Computed values

rutile TiO2 with 1 Mg for Ti and 1 O vacancy in 8 formula units, lowest arrangement found, (110) film at 0% biaxial strain, space group Cm, the ideal rutile cell's axes a ≤ b, single domain at 0 K and fixed strain by r2SCAN+rVV10 with PBEsol's Born charges and ε∞ (remark: this method missed its lab check; for one orientation of the dopants; the cell is polar, so this may be a frozen ferroelectric's response; undoped rutile TiO2 comes out much too soft) => lowest eigenvalue of ε(0) 66.1, intermediate principal component of the diagonalized static dielectric tensor 69.2, largest eigenvalue of the static dielectric tensor 101
dissociative electron attachment to gas-phase C2H5I giving CH2ICH2⁻ (a weakly bound complex of fragments) + H, parent molecule: iodoethane by ωB97M-V//ωB97X-D3(BJ) (remark: not checked against measurements) => 0 K thermochemical limit for the reaction 0.74 eV
wurtzite GaN doped with 25% Er on the cation sites, σ = 0, single SQS configuration, Ga36Er12N48 by r2SCAN+rVV10 => crystal volume per cation-sublattice site 25.26 Å^3, ratio of the c to the a lattice parameter 1.580, internal parameter u averaged over the cell 0.3855
gaseous InHMeCl, name: chlorohydrido(methyl)indium by ωB97M-V//ωB97X-D3(BJ) => ΔE_relax (cation, neutral geometry → cation geometry) -0.87 eV, change in anion energy upon geometry optimization from the neutral structure -0.78 eV
SiC (space group P6_3mc), As_Si at the (0001) double Shockley stacking fault (2SSF) of type (6,2), 4H stacking, Zhdanov indices ordered towards the Si face, total charge +1 e by r2SCAN meta-GGA (remark: not checked against measurements) => dopant segregation energy at the site closest to the fault plane, taken from the side of the polar fault with the lower dopant energy, negative values meaning segregation is favored 0.088 eV, minimum segregation energy over sites near the planar fault, for the side of the polar fault on which the defect has the lower energy, negative if bound to the fault 0.024 eV
low-density a-InGaZnO4 model with ρ = 5.24 g·cm⁻³, In atom (bonded to 5 O at 2.03 to 2.29 Å), undefected host, quenched structure no. 1 by HSE06 on r2SCAN geometries (remark: such values missed their lab check, which had only other elements; a learned potential made the glass) => ¹¹⁵In NQCC (C_Q) -233 MHz
bare Ru(0001), reaction HfCl4 → HfCl3* + Cl* at a full inhibitor layer of trichloro(propyl)silane (bound by Si(nPr)Cl3 → SiC3H7Cl* + 2 Cl*; 1.3 per nm²), 1.57 nm² cell by rev-vdW-DF2//r2SCAN+rVV10 (remark: not checked against measurements; the inhibitors move aside, over an unknown barrier) => reaction energy before product desorption, relative to the separated reactants -2.41 eV
fully NH-covered TiN(111), with NH on the N sites that continue the bulk lattice, Cl atom (in Cl3Ti; bonded to Ti; accepting an H bond from N; Cl-Ti 2.43 Å) of the adsorbed product of the step N-H* + TiCl4 → N-TiCl3* + HCl, 1.08 nm⁻² coverage by r2SCAN on r2SCAN+rVV10 geometries (remark: an idealized termination; the product may have lower forms) => ground-state Bader charge of Cl -0.67 e, Bader atomic charge q(Cl) in the core-hole final state, hole charge counted 0.00 e, core-hole-induced increase in the adsorbate's Bader electron count (overestimates CT) 0.54